BaZrO3 (100) [Pm-3m]/InAs (110) [F-43m], coincidence cell 2 was studied in r2SCAN+rVV10, where its work of separation equals 0.645 J/m², its shortest distance across equals 2.22 Å and its interface dipole equals -0.429 eV.